{"formula": "In3Ga3P2Sb3As", "sg": "P1", "xc": "BEEF-vdW", "remark": "doubtful: it includes the strain energy of another functional's geometry", "energy of mixing from In3Ga3P2Sb4 and In3Ga3P2As4 in the C222 structure [meV/atom]": 6.619}